Simulation summary

- MgZnCdO3 (P1): HSE06 (remark: doubtful: it includes the strain energy of another functional's geometry) energy of mixing from MgZn2O3 and MgCd2O3 in the Cc structure 8.192 meV/atom
- Mg2Zn3CdO6 (P1): LDA (remark: doubtful: it includes the strain energy of another functional's geometry) energy of mixing from MgZn2O3 and MgCd2O3 in the Cc structure 10.53 meV/atom